At the r²SCAN+SOC level, CB electrons in MgCdSi<sub>2</sub>P<sub>4</sub> in I-4, tetragonal shows a highest power factor over relaxation time (with a coefficient of at least 100 microvolt per K, 300 K) of 2.7 ×10¹⁰ W/(m K² s) and a highest power factor over relaxation time (with a coefficient of at least 100 microvolt per K, 600 K) of 22 ×10¹⁰ W/(m K² s).